{"compound": "Mg₂Ni", "space_group": "Fm-3m, No. 225", "method": "rSCAN", "DOS within ~0.2 eV of EF [states/eV per atom]": 0.374, "Fermi velocity averaged over the Fermi surface [10⁵ m/s]": 7.907}